{"formula": "WTiRu2C4", "sg": "Pmm2", "xc": "DFT (PBEsol)", "density of states within about 0.2 eV of the Fermi energy [states/eV per atom]": 0.272, "G_H [GPa]": 210.1, "Young's modulus E in the Hill approximation [GPa]": 524.3, "isotropic Poisson ratio (VRH)": 0.248, "polycrystalline longitudinal sound velocity [km/s]": 7.845, "transverse sound velocity v_t of the polycrystalline aggregate [km/s]": 4.542}
{"formula": "tellurium (Te)", "sg": "P3_121", "xc": "hybrid DFT (HSE06)", "computed direct gap E_g,dir [eV]": 0.837, "experimental value": "band gap 0.32 eV (300 K, direct)"}
{"formula": "ZnSb2Te", "sg": "R3m", "xc": "rVV10", "bulk modulus K [GPa]": 33}
{"formula": "Hf2TaIr", "sg": "P4/mmm", "case": "using the Hf2TaNi cell parameters", "xc": "hybrid DFT (HSE06)", "computed bandgap [eV]": 0.00}
{"formula": "BAlPSb", "sg": "R3m", "xc": "PBEsol+D3+SOC", "directionally averaged hole effective mass (harmonic mean) [m_0]": 0.238}
{"formula": "Ba2SeTe", "sg": "R3m", "xc": "MS0", "cell volume per atom [Å3/atom]": 40.4}
{"formula": "AlNi2", "sg": "I4/mmm", "xc": "DFT (LDA)", "computed bandgap [eV]": 0.00}
{"formula": "Ga2SbS4", "sg": "I4/m", "case": "under biaxial strain of +2.4% in the (001) plane, other dimensions fixed", "xc": "mBEEF", "remark": "doubtful: a missing or small moment may come from starting with too little spin, or none", "computed bandgap [eV]": 0.00}
{"formula": "Ca4Nb2O9", "sg": "P6_3/m", "xc": "r2SCAN+D3(BJ)", "directionally averaged hole effective mass (harmonic mean) [m_0]": 2.388}
{"formula": "xenon (Xe)", "sg": "Pm-3n", "xc": "HSE06+D3", "remark": "without LO-TO splitting", "highest optical phonon frequency at Γ [cm^-1]": 44}
{"formula": "TaNbPt2", "sg": "C2/m", "case": "+1.6% equibiaxial strain in (001)", "xc": "PET-MAD-S 1.6 (machine-learned potential)", "strain-induced change in total energy [meV/atom]": 11.20, "mean in-plane normal stress in the tension-positive convention [GPa]": 6.598}
{"formula": "Ba2CuAgO3", "sg": "Cm", "xc": "AK13", "mean high-frequency relative permittivity": 3.849, "long-wavelength refractive index n_∞ averaged over polarisation directions": 1.962}
{"formula": "ZrIrBi", "sg": "F-43m", "xc": "HSE12", "computed direct gap E_g,dir [eV]": 1.131}
{"formula": "NiAu4In", "sg": "P4/mmm", "xc": "hybrid DFT (HSE06)", "formation energy per atom [eV per atom]": 0.02}
{"formula": "SnSi7", "sg": "Cm", "xc": "vdW-DF-cx", "computed bandgap [eV]": 0.25}
{"formula": "Li2SiTeO6", "sg": "R3", "xc": "r2SCAN+rVV10", "cell volume per atom [Å3/atom]": 9.7}
{"formula": "BaCdO2", "sg": "P3_121", "xc": "BEEF-vdW", "electron effective mass [m_0]": 0.42}
{"formula": "MgAu2Al", "sg": "Cm", "xc": "PET-OMAD-S (machine-learned potential)", "formation energy per atom [eV per atom]": -0.47}
{"formula": "Mg3Hg2Te5", "sg": "R3m", "case": "at p = 1 GPa", "xc": "DFT (PBEsol)", "lowest optical-branch frequency at the BZ center (negative for an imaginary mode) [cm^-1]": 15.02}
{"formula": "wurtzite gallium(III) phosphide", "sg": "P6_3mc", "case": "+1.5% equibiaxial strain in (11-20)", "xc": "PET-MAD-S 1.6 (machine-learned potential)", "strain-induced change in total energy [meV/atom]": 4.950, "mean in-plane normal stress in the tension-positive convention [GPa]": 2.558}
{"formula": "Si3C2Ge", "sg": "Imm2", "xc": "hybrid DFT (HSE06)", "formation energy per atom [eV per atom]": 0.13}
{"formula": "FeCoNi2", "sg": "P4/mmm", "case": "-2% equibiaxial strain in (001)", "xc": "MEAM (force field)", "strain-induced change in total energy [meV/atom]": 8.763, "mean in-plane normal stress in the tension-positive convention [GPa]": -6.371}
{"formula": "MoMnFeAl", "sg": "P4mm", "case": "+1.2% equibiaxial strain in (100)", "xc": "DFT (r2SCAN)", "density of states within about 0.2 eV of the Fermi energy [states/eV per atom]": 0.394, "mean magnitude of the group velocity on the Fermi surface [10⁵ m/s]": 2.706, "strain-induced change in total energy [meV/atom]": 4.787, "mean in-plane normal stress in the tension-positive convention [GPa]": 5.133}
{"formula": "SrLaO4", "sg": "Cm", "case": "+2.25% biaxial strain in the (100) plane", "xc": "DFT (PBEsol)", "remark": "doubtful: the average over energy may be far from the value at the Fermi level itself, and can even change the other way", "density of states within about 0.2 eV of the Fermi energy [states/eV per atom]": 1.089}